1. a-InGaZnO$_{4}$ cooled at a rate of 3 × 10¹² K/s, H atom (neighbours In at 1.78 Å (which has 5 O), In at 2.03 Å (4 O); nearest O at 2.54 and 2.55 Å) at an O vacancy holding one H (charge -1; as H on metal; the missing O was bonded to 2 In and 1 Zn; nearest metals Zn at 1.4 Å, Ga at 1.5 Å, In at 2.4 Å, Zn at 2.9 Å and Zn at 3.5 Å): LAK on r²SCAN geometries (remark: such values missed their lab check, which had only other elements; a learned potential made the glass; metals trap two of the electrons, and in HSE06 such forms are almost never as stable as charge +1) ²H QCC (C_Q) 0.054 MHz, asymmetry parameter of the nuclear quadrupole interaction 0.49